* Ni$_{7}$Co [#187]: AM05 density of states within about 0.4 eV of the Fermi energy 1.525 states/eV per atom, electron spin polarization in an energy window around E$_{F}$ -70.32 %, largest local spin magnetic moment μ$_{spin}$ 1.730 μ_B
* GeSiCSn [#6], neutral missing Sn atom (site 1 of 2), 32-atom cell: DFT-HSE06 density of states within about 0.4 eV of the Fermi energy 0.061 states/eV per atom
* RhZrMg$_{2}$ [#99], neutral missing Mg atom (13-fold site), 32-atom cell: DFT-PBEsol density of states within about 0.4 eV of the Fermi energy 0.721 states/eV per atom
* Ni$_{4}$PdFe$_{3}$ [#51]: DFT (LDA) density of states within about 0.4 eV of the Fermi energy 0.891 states/eV per atom, electron spin polarization in an energy window around E$_{F}$ -51.95 %, largest local spin magnetic moment μ$_{spin}$ 2.824 μ_B
* Mg$_{4}$As$_{3}$ [#220]: HSE03 density of states within about 0.4 eV of the Fermi energy 0.473 states/eV per atom
* NbTi$_{3}$Ge$_{5}$Si$_{3}$ [#3]: WC density of states within about 0.4 eV of the Fermi energy 0.321 states/eV per atom
* Zn$_{2}$Ni$_{3}$Hf [#164], Zn-site Cd (next to 3 Hf, 8 Ni and 3 Zn), 1 in 12: DFT (LDA) density of states within about 0.4 eV of the Fermi energy 0.597 states/eV per atom
* GaCaSrSi [#38], neutral Si-on-Ga antisite, 28-atom cell: HISS density of states within about 0.4 eV of the Fermi energy 0.240 states/eV per atom